DFT results

compound  space group  system  method  remark  EA [eV]
Ca2CdSb2  Pnma  (100) surface, 10.7 Å film  HSE06  -  2.13
InGa3BP5  R3m  (11-20) surface, 3.8 Å film  HSE06  -  3.57
(11-20) Ba1 Se1 Sr1 Te1 surface  R3m  7.0 Å thick film  r2SCAN  -  2.34
InGa5TeSe5  -  neutral In-on-Ga antisite (site 1 of 5) in a sheet, 36-atom cell  HSE06  doubtful  3.58
(11-20) Br3 Ni1 Rb1 surface  P63/mmc  7.2 Å thick film  HSE06  not the ground state  3.26
(010) Cd1 Hg1 Mg1 S3 surface  Imm2  6.2 Å thick film  HSE06  -  3.80
Cs2IrClBr5  I4mm  (100) surface, 11.0 Å film  HSE06  -  5.92
(101) ordered PbS0.5Se0.5 surface  P4/nmm  12.3 Å thick film  TASK  -  2.95